First-principles data

crystal, space group, method, volume per atom [Å^3/atom]
ZrTiInAl, P4mm, r2SCAN meta-GGA, 19.0
LaPd6Ge4, P-6m2, r2SCAN meta-GGA, 16.8
Na₃PuBr₆, R3, r2SCAN+U, 31.8
Yb₂Fe₁₂P₇, P6̄, r2SCAN meta-GGA, 12.9
Mg2Rh5ZnP2, P4/mbm, r2SCAN meta-GGA, 14.3
Mg2Au4ZnIn, R-3m, r2SCAN meta-GGA, 17.6
Ca₂Co, I4/mmm, r2SCAN meta-GGA, 28.0
LaAcCuS₄, P2₁/m, r2SCAN meta-GGA, 23.0
NbFeNiRu, Pmmm, r2SCAN meta-GGA, 13.3
Tl₃Cr₂HfS₆, C2/m, r2SCAN meta-GGA, 22.0
Sr3Au3Al, C2/m, r2SCAN meta-GGA, 27.5
Ag4PuF10, I4/m, r2SCAN meta-GGA, 14.1